DFT results

Zr2P3Se [P4mm, no. 99] by r2SCAN+rVV10 → largest plasma energy ħω_p along any direction 5.76 eV, plasma frequency anisotropy (ωp,max − ωp,min) 4.39 eV